Calculated properties

Calculations on the initial uptake of Mo(CO)6 after the inhibitor hexafluoroacetylacetone (enol) (100 Pa; a full layer wherever it stays) on bare W(110) surface versus an amorphous Si3N4 surface with 4.3 NH2 per nm² and 4.3 NH per nm² (precursor at 10 Pa) with transition-state theory on r2SCAN+rVV10 (no better than guessing on published processes) (remark: this method missed its lab check on sticking probabilities; first steps on ideal surfaces, not a film's selectivity; one patch of a glass that a learned potential made; the slab has a lower form; this approach missed its lab check on selectivity; uptake on W(110) is rough) yield a lg of the substrate-to-substrate uptake rate ratio, W(110) divided by Si3N4, T = 150 °C of 15.5.
Calculations on Mg in place of one Mo atom 3.0 Å below the Mo(100) surface with rev-vdW-DF2 yield a Mg height above the topmost atoms of the clean surface of -3.04 Å, a Mg offset from the lattice site of 0.01 Å, a d_min(Mg–Mo) of 2.76 Å, a Bader charge on Mg of 1.48 e and a maximum host-atom displacement of 0.11 Å.
Calculations on the reaction SnH2(CF3)(g) + e⁻ → SnH2(g) + CF3⁻(g) with CCSD(T)//ωB97X-D3(BJ) (remark: not checked against measurements) yield a 0 K thermochemical limit for the reaction of -0.11 eV.
Calculations on NH3 adsorbed on amorphous Si3N4 (NH2: 4.3 nm⁻², NH: 4.3 nm⁻²) (coverage 0.86 per nm², intact) with HSE06-D3//r2SCAN+rVV10 (remark: not checked against measurements; one small patch, and a learned potential made the glass; the surface is metastable, as it has a lower form) yield an E_ads (negative for stable adsorption) of -0.57 eV.
With PBEsol ΔSCF on r2SCAN+rVV10 geometries, we obtain for a C atom (bonded to O and 2 C) of gaseous phenol (isolated molecule) an EB(C 1s) (E_vac = 0, calibrated to one experimental line) of 292.12 eV and an EB(C 1s) − EB(C 1s of C bonded to 4 H in gas-phase CH4) of 1.28 eV.
With DD-PBE0 on HSE06 geometries, we obtain for interstitial C next to interstitial C in C in Fd-3m (charge -1, spin 1/2, about C1 symmetry, nucleus: C with 4 C at 1.50 to 1.55 Å, 2.54 Å from the atom with the most spin) a carbon-13 contact hyperfine coupling of 29.1 MHz, an anisotropic ¹³C HFC A_aniso (A∥ = A_iso + 2A_aniso) of 2.56 MHz and a site spin magnetisation (Voronoi-cell integration) of 0.023 electrons.
Calculations on an In atom (neighbours O at 2.11, 2.12, 2.14, 2.19, 2.24 and 2.38 Å; nearest metal In at 3.13 Å; 4.39 Å from the defect) at an O vacancy holding one H (charge 0; as H on metal; the missing O was bonded to 3 In and 1 Zn; nearest metals In at 1.9 Å, Ga at 1.9 Å, In at 2.5 Å, In at 3.0 Å and Zn at 3.0 Å) in amorphous InGaZnO_x (In/Ga/Zn molar ratio 4/1/1) with HSE06 on r2SCAN geometries (remark: not checked against measurements; a learned potential made the glass; the structure isn't a minimum in HSE06; it may ionize in a larger cell; this method's Ga and In couplings were 30 to 70% too small in two measured radicals; the isotropic part lacks core polarization; this form is never the stable one in HSE06) yield a ¹¹⁵In Fermi contact hyperfine coupling of 34.9 MHz, a weakest principal hyperfine coupling to the indium-115 nucleus of 34.1 MHz, a principal hyperfine parameter Aii of ¹¹⁵In (second largest in magnitude) of 34.4 MHz and a ¹¹⁵In A-tensor principal value (largest by absolute value) of 36.2 MHz.
With LAK + Landauer transport, we obtain for an interstitial oxygen impurity at the 31° asymmetrical (-5 -3 4)/(-3 2 1) boundary in CuAl2 (θ phase) (site ranked 3 of 88 from the most stable by a learned potential, 0.91 solute atoms per nm²) (remark: the same calculation in r2SCAN missed its lab check on pure metals' clean boundaries) a change in specific resistance relative to the clean grain boundary of 0.082 fΩ m², an AR of 1.12 fΩ m², a 1 − T̄ for electrons incident from the (-5 -3 4) grain (T̄ = mean transmission probability) of 51.7 %, a 1 − T̄ for electrons incident from the (-3 2 1) grain (T̄ = mean transmission probability) of 50.2 % and a specific Landauer conductance (per unit area) of 0.4561 ×10¹⁵ S/m².
Calculations on a Si₂Ge≡Ge• centre near the SiO2/relaxed Si0.5Ge0.5(001) interface (0.9 Å into the Si0.5Ge0.5 from interface 1, total charge +1, reaction: Ge-H + H in a bond of the channel → bare Ge + H2) with HISS (remark: one path at one site in one model; the same calculation in HSE06 missed its lab check) yield an initial state energy (EIS) with respect to the isolated neutral DB, gaseous H2 and a hole at the Si0.5Ge0.5 valence band edge of -0.60 eV, an energy of the transition state measured from the separated neutral dangling bond, H2 gas molecule and hole at the top of the Si0.5Ge0.5 valence band of 0.75 eV and an energy of the final state with respect to the bare neutral dangling bond, a free H2 molecule and a hole at the Si0.5Ge0.5 valence band maximum of 0.18 eV.
Calculations on the reaction O-H* + Ru(PhEt)(Et-chd) → O-Ru(PhEt)(Et-chd·H)* (Ru(PhEt)(Et-chd) = (1-ethyl-1,4-cyclohexadiene)(ethylbenzene)ruthenium) at a full inhibitor layer of butylphosphonic acid (bound by BuPO3H2 + OH* → PC4H10O3* + H2O; 3.4 per nm²), less one molecule per cell, on a-SiO2 with a surface OH coverage of 4.1 per nm² (1.45 nm² cell) with rev-vdW-DF2//r2SCAN+rVV10 (remark: not checked against measurements; a spectator ligand has slipped on or left its metal; an unconfirmed saddle; one patch of a glass that a learned potential made; the slab has a lower form) yield an ETS relative to the separated reactants of 0.98 eV, an energy barrier with respect to the adsorbed state of 1.88 eV and a ΔETS, inhibited minus uninhibited surface, each at its best site of 1.63 eV.
With rev-vdW-DF2, we obtain for TaF4 on Si-terminated TaSi2(10-12) a shortest adsorbate-surface Ta-Ta bond length of 2.76 Å, a shortest Ta–Si bond length between adsorbate and surface of 2.89 Å, a shortest F–Si bond length between adsorbate and surface of 1.75 Å and a longest Ta-F bond length in the adsorbate of 2.26 Å.
Calculations on atomically rough CsCl-structured NiAl(110) (self-adatom coverage 0.5 ML, random lattice sites) (mean of 2 samples, 93 Å² surface cell) with DFT-r2SCAN (remark: not checked against measurements) yield a k∥-conserving fraction of electron reflection of 0.29 and an interband reflection fraction for electrons of 0.14.
With PBE0-D3(BJ)//ωB97X-D3(BJ), we obtain for the gas-phase dissociative electron attachment e⁻ + SnH3(NHtBu) → SnH3⁻ + NHtBu (remark: not checked against measurements) a 0 K thermochemical limit for the reaction of 0.92 eV.
Calculations on Ir(C2H5)(CO)3 adsorbed on Al/Ir-terminated IrAl(110) with rev-vdW-DF2 yield a net adsorbate charge (Bader partitioning of the electron density) of -0.84 e, a work-function difference between the surface with and without the adsorbate, one adsorbate per 1.02 nm² of 0.04 eV and a largest harmonic frequency of the adsorbed species of 3002 1/cm.
With r2SCAN-D4//ωB97X-D3(BJ), we obtain for the gas-phase dissociative ionization e⁻ + Ru(EtCp)Me → RuMe⁺ + EtCp + 2 e⁻ (remark: not checked against measurements; a ground state's spin is unsure) a 0 K thermochemical limit for the reaction of 11.26 eV.
With DFT-r2SCAN, we obtain for Cl substituting for Al at the coincidence interface of Al-terminated θ-CuAl2(001) with TiN(001) (one solute atom per 0.72 nm², matched at 1:4 surface cells, rotated by 0°, TiN strained by 0.3% and 0.3%) (remark: not checked against measurements; an idealized interface, with no sites tried inside the TiN; the solute relaxes over 1 Å off that site) a segregation energy at the most stable site, relative to a substitutional site in bulk CuAl2 (negative = favorable segregation) of -0.73 eV.
With r2SCAN+rVV10, we obtain for an antipolar Pbca HfO2 (100) slab in vacuum (6 cation layers) (indexed on a 10.0 × 5.2 × 5.0 Å cell, at +3% biaxial strain, bare) (remark: not checked against measurements) an in-plane σ_bulk parallel to the 5.19 Å cell edge at the same strain (σ > 0 in tension) of 12.28 GPa, an in-plane σ_bulk perpendicular to the 5.19 Å cell edge at the same strain (σ > 0 in tension) of 13.20 GPa and a magnitude of the in-plane shearing stress parallel to the cell's 5.19 Å side in a bulk crystal under identical strain of 0.00 GPa.
With r2SCAN-D4//ωB97X-D3(BJ), we obtain for the gas-phase silylation reaction Ta(CH3)3Cl2 + SiH4 → Ta(SiH3)(CH3)3Cl + HCl (remark: not checked against measurements) a ΔrH(298 K) of 184.5 kJ/mol.
Calculations on gaseous Pt(MeCp)Me (name: methyl(methylcyclopentadienyl)platinum) with ωB97M-V//ωB97X-D3(BJ) (remark: a ground state's spin is unsure) yield an energy change of the cation on relaxation from the neutral geometry of -0.70 eV and a ΔE for anion relaxation from the neutral geometry to a rearranged structure of -0.47 eV.
With RPBE, we obtain for the Ti-doped (11-21)[1-100] symmetric tilt GB in hcp Ru (one solute atom per 0.84 nm²) (remark: only its sign in r2SCAN was checked against measurements) a change in ideal work of separation per segregant atom, Rice-Wang thermodynamic model, segregant remaining at its as-fractured site (negative if embrittling) of -0.14 eV.
Calculations on SiMe3(NMe2) adsorbed on bare TiN(111), ending in Ti (coverage 1.08 per nm², intact) with rev-vdW-DF2 (remark: at best metastable, as a reacted form is lower in r2SCAN+rVV10) yield a shortest bond from adsorbate N to surface Ti of 2.41 Å.
Calculations on the reaction Si-CH3 + NH3 → Si-NH2 + CH4 of one molecule with one Si-CH3 bond in amorphous SiCN:H with a hydrogen content of 39 at.% (simulation cell Si36N22C28H54) (at one 1.87 Å bond picked as typical, with the attacked Si bonded to 2 N and 2 C, and the leaving C to 3 H and 1 Si at angles of 110°, 111° and 113° to the bond, at the transition state) with r2SCAN+rVV10 (remark: the glass is a bond-switching model) yield an imaginary-mode wavenumber with the rest of the host held rigid of 811 1/cm, an internuclear distance r between the attacked silicon and the leaving carbon of 2.46 Å, a distance between the attacked Si and the N of the molecule of 1.89 Å, an interatomic distance between the reacting molecule's N and the migrating H of 1.13 Å and a r(leaving C···transferred H) of 1.66 Å.
With HSE06 on r2SCAN+rVV10 geometries, we obtain for zinc blende AlN with Ca on 4.17% of the cation sites and Ta on 2.08% of the cation sites (stress-free, one quasi-random Al45Ca2TaN48 cell) (remark: this method missed its lab check) a theoretical bandgap energy (counting any defect levels) of 3.01 eV.
With r2SCAN+rVV10, we obtain for bare Si(100), with buckled dimers (p(2×2)) (remark: a thin slab's edges, which may be those of its other face) a valence band maximum relative to the vacuum level of -5.36 eV and a conduction band minimum relative to the vacuum level of -4.98 eV.
With r2SCAN with HSE06 band edges, we obtain for a substitutional Zr impurity at the Al site (ZrAl) in CuAu-ordered AlGaAs2 in P-4m2 (an ordered alloy) (remark: less sure for a partly filled d or f shell; this method missed its lab check) a donor level (+/0) above Ev of 1.24 eV and a donor level (+/0) below Ec of 0.61 eV.
With transition-state theory on rev-vdW-DF2//r2SCAN+rVV10, we obtain for the reaction NMe2* → NMe* + CH3* (ligand's decomposition on a metal; following HNMe2 → NMe2* + H) on unpassivated Ir(111) surface (1.02 nm² cell) a log10 of k in 1/s for the activated step at a temperature of 100 °C of -6.7, a log10 of k in 1/s for the activated step at a temperature of 200 °C of -2.4, a log10 of k in 1/s for the activated step at a temperature of 300 °C of 0.4 and a log10 of k in 1/s for the activated step at a temperature of 400 °C of 2.4.
With r2SCAN+rVV10, we obtain for the reaction SiMe2(NMe2)2 → SiC6H18N2(H)* (in which the surface's O-H bond parts, with what it took from the surface in brackets; SiMe2(NMe2)2 = bis(dimethylamino)dimethylsilane) on a-MoO3 surface (4.1 OH nm⁻²) representing the native oxide of molybdenum (1.46 nm² cell) (remark: not checked against measurements; one patch of a glass that a learned potential made) an E(adsorbed products) − E(separated reactants) of -1.71 eV.
With RPBE//rev-vdW-DF2, we obtain for the elementary step SiH3Br* + * → SiH3* + Br* on tetragonal MoSi2(112) with Si termination (remark: the reactant is unbound in this method, so this means little) a forward barrier Ea,fwd, referenced to the adsorbed reactant of 0.39 eV.
With r2SCAN+rVV10 on rescaled r2SCAN geometries, we obtain for one N atom captured by the Si monovacancy in cubic trinickel silicide in Pm-3m (N next to 1 Si and 4 Ni) (remark: not checked against measurements) an Eb of interstitial N to the vacancy (no ZPE, Eb > 0 for attraction) of 1.15 eV and a vacancy trap binding energy for the nitrogen interstitial (attraction positive, r2SCAN ZPVE included) of 1.18 eV.
With ωB97X-D3(BJ), we obtain for the gas-phase reaction SiCl(CH3)3 + cyclo[OSiH2OSiH2OSiH2] → Si(CH3)3(OSiH2OSiH2OSiH2Cl) (second reactant: a molecular model of a siloxane ring of three Si; surface modeled: silica) a Si–Cl distance in the product (broken bond) of 4.12 Å, a MBO(Si···Cl) for the cleaved bond in the product of 0.00, a product Si-O bond length (bond formed by the reaction) of 1.66 Å, a Si–O Mayer bond order in the product (new bond) of 1.02, a product Si-Cl bond length (bond formed by the reaction) of 2.06 Å and a Si–Cl Mayer bond order in the product (new bond) of 1.11.
With r2SCAN-D4/SMD//B3LYP-D4 with no outer waters and a literature proton hydration energy, we obtain for [Fe(C3H4N2)(H2O)5]²⁺(aq) ⇌ [Fe(C3H4N2)(OH)(H2O)4]⁺(aq) + H⁺(aq) (ligand, in any protonation state: pyrazole) (remark: the same calculation in ωB97M-V/SMD missed its lab check; the method's mean absolute error on like measurements is 4.0 log units) an acid dissociation exponent at 25 °C of 6.4.
With PBE0-D3(BJ)//ωB97X-D3(BJ), we obtain for the gas-phase dissociative electron attachment e⁻ + InH2(NEtMe) → InH2 + NEtMe⁻ (remark: not checked against measurements) a 0 K thermochemical limit for the reaction of 2.04 eV.